Q: What does DFT (r2SCAN) give for intermetallic Ti2CuAl (No. 123)?
A: The DOS near E_F (about ±0.4 eV) is 0.932 states/eV per atom.

Task: estimate the DFT (r2SCAN) result for matlockite-type BaFCl (P4/nmm).
Answer: cell parameter a 4.400 Å, unit-cell parameter c 7.228 Å, density ρ 4.551 g cm⁻³, average nearest-neighbor distance ⟨d_NN⟩ 2.839 Å and closest atom–atom distance 2.649 Å
In the lab, it shows a = 4.39, c = 7.23 Å (E0_1 type) and a density of 4.51 g/cm³ (tetragonal, 291 K).

Task: estimate the DFT (PBEsol) result for ZrTiCSe (No. 160).
Answer: cell parameter a 3.355 Å and unit-cell parameter c 18.15 Å

Q: What does DFT (PBE) give for a (010) slab of titanium silicide (TiSi) (around 13 angstroms thick, outermost titanium swapped out for tantalum)?
A: The calculated band gap is 0.00 eV.

Q: What does DFT (PBEsol) give for the (001) ordered CoGe0.5Si0.5 surface (No. 4) (4.6 Å slab) (remark: doubtful: it includes the strain energy of another functional's geometry)?
A: The surface formation energy is 2.15 J/m².

Task: estimate the DFT (PBEsol) result for the neutral V_Sn defect in SnSi2CGe2 (No. 156) (supercell of 24 atoms) (remark: doubtful).
Answer: net spin magnetization integrated over the cell 0.122 Bohr magnetons and maximum local spin moment 0.012 Bohr magnetons

Q: What does DFT-LDA give for LiNO3 (No. 167)?
A: The cell volume per atom is 8.7 Å^3/atom.

Q: What does DFT (PBE) give for δ-HfN?
A: The cell parameter a is 4.534 Å, the density ρ is 13.71 g cm⁻³, the average nearest-neighbor distance ⟨d_NN⟩ is 2.267 Å and the closest atom–atom distance is 2.267 Å.
When HfN (Fm-3m) is measured, a = 4.51 Å (cubic, powder) and the density is 13.9 g/cm³ (cubic).

Q: What does PET-OMat-S+D3(BJ) (machine-learned potential) give for ordered In0.4Ga0.2Al0.4Sb (No. 8)?
A: The G_VRH is 22.80 GPa, the Hill-averaged Young's modulus is 58.90 GPa, the Voigt-Reuss-Hill Poisson ratio ν_VRH is 0.291 and the Vickers hardness (empirical model) is 3.443 GPa.

Q: What does DFT (PBE) give for the (110) chalcopyrite CuTlSe2 surface (8.3 Å slab) (remark: doubtful: it includes the strain energy of another functional's geometry)?
A: The surface formation energy is 0.35 J/m².

Task: estimate the DFT (PBE) result for the (010) ordered Hf0.5Ti0.5O2 surface (No. 11) (5.5 Å slab) (remark: doubtful: the cell's symmetry or starting geometry may have kept it from a lower structure).
Answer: E_vac − E_CBM 3.72 eV

Q: What does DFT-LDA give for cubic antiperovskite Ba3NBi?
A: The cell volume per atom is 32.2 Å^3/atom.

Task: estimate the DFT (r2SCAN) result for AuAgIn (R3m).
Answer: DOS near E_F (about ±0.2 eV) 0.301 states/eV per atom and average Fermi velocity 10.39 10⁵ m/s

Task: estimate the DFT (PBEsol) result for ordered LiAl0.75Ga0.25O2 (No. 5).
Answer: ΔE_mix vs. P41212 LiAlO2 and P41212 LiGaO2 2.658 meV/atom

Task: estimate the rev-vdW-DF2 result for the (001) surface of Cr (Im-3m) (5.6 Å film) (remark: doubtful).
Answer: workfunction 4.38 eV
In the lab, Cr (Im-3m) shows a work function of 4.5 eV (in vacuum).

Task: estimate the DFT (PBE) result for Hf2N2S (No. 194).
Answer: cell parameter a 3.591 Å and unit-cell parameter c 12.79 Å